Computed values

1. Al2FeIr2MnNb2 (No. 115), (001) plane strained biaxially by -0.75%: PBEsol+SOC electronic density of states near the Fermi level (within about 0.2 eV) 0.279 states/eV per atom, maximum site-projected spin moment 1.170 μ_B, largest magnitude of the atomic orbital moment μL 0.013 μ_B
2. platinum palladium silicide (PtPdSi) (No. 38), uniaxial [100] strain of +1.5%: r²SCAN electronic density of states near the Fermi level (within about 0.2 eV) 0.210 states/eV per atom, energy difference ΔE with respect to the unstrained lattice 0.632 meV atom⁻¹, uniaxial stress (tension positive) 1.047 GPa
3. 2H-NbS2 (P63/mmc), +0.75% biaxial strain in the (0001) plane: rev-vdW-DF2 electronic density of states near the Fermi level (within about 0.2 eV) 0.929 states/eV per atom, energy difference ΔE with respect to the unstrained lattice 1.432 meV atom⁻¹, mean in-plane normal stress in the tension-positive convention 1.742 GPa
4. CoNb intermetallic (No. 221): DFT-LDA electronic density of states near the Fermi level (within about 0.2 eV) 1.623 states/eV per atom, average vF 2.562 10⁵ m/s, spin polarisation of the electronic states near the Fermi level -10.40 %, maximum site-projected spin moment 1.196 μ_B
5. silver copper selenide (AgCuSe2) (No. 14): r²SCAN electronic density of states near the Fermi level (within about 0.2 eV) 0.343 states/eV per atom
6. hafnium indium oxide (Hf3InO) (No. 63), +3% biaxial strain parallel to (001), zero out-of-plane strain: r²SCAN electronic density of states near the Fermi level (within about 0.2 eV) 0.458 states/eV per atom, energy difference ΔE with respect to the unstrained lattice 31.69 meV atom⁻¹, mean in-plane normal stress in the tension-positive convention 8.977 GPa
7. PdTl2F5 (P4/mmm): WC electronic density of states near the Fermi level (within about 0.2 eV) 0.068 states/eV per atom
8. molybdenum iron gallium carbide (MoFeGaC) (No. 164): GGA-PBEsol electronic density of states near the Fermi level (within about 0.2 eV) 0.618 states/eV per atom, spin polarisation of the electronic states near the Fermi level -52.64 %, GH 90.30 GPa, polycrystalline Young's modulus (Hill) 236.1 GPa, elastic constant C11 296.8 GPa, elastic constant C12 127.2 GPa
9. MgScPt2Ga2 intermetallic (No. 164): GGA-PBEsol electronic density of states near the Fermi level (within about 0.2 eV) 0.438 states/eV per atom
10. Pd3In intermetallic (No. 221): HSE electronic density of states near the Fermi level (within about 0.2 eV) 0.417 states/eV per atom, average vF 6.499 10⁵ m/s
11. Ta2Ru4NiPt intermetallic (No. 123): HSE electronic density of states near the Fermi level (within about 0.2 eV) 0.439 states/eV per atom
12. iridium copper oxide (IrCuO4) (No. 65): r2SCAN-L electronic density of states near the Fermi level (within about 0.2 eV) 0.529 states/eV per atom, spin polarisation of the electronic states near the Fermi level 29.03 %, maximum site-projected spin moment 0.463 μ_B
13. ScMoN2 (Pmm2): GGA-PBEsol electronic density of states near the Fermi level (within about 0.2 eV) 0.683 states/eV per atom, average vF 2.207 10⁵ m/s
14. hcp Ru (No. 194), [1-100], [0001] shear strain component = +1.12%: r²SCAN electronic density of states near the Fermi level (within about 0.2 eV) 0.787 states/eV per atom, average vF 6.671 10⁵ m/s, energy difference ΔE with respect to the unstrained lattice 1.072 meV atom⁻¹, shearing stress (τ) 2.244 GPa
15. Pt2S3Se3Ta (No. 8): HSE electronic density of states near the Fermi level (within about 0.2 eV) 0.306 states/eV per atom
16. L12 Pd3Ti: DFT-LDA electronic density of states near the Fermi level (within about 0.2 eV) 0.622 states/eV per atom, average vF 1.953 10⁵ m/s